Calculated properties

At the r2SCAN+rVV10 level, CsCuSe<sub>3</sub>Y (Cmcm) shows a share of Se p in the states at the Fermi level of 69 %.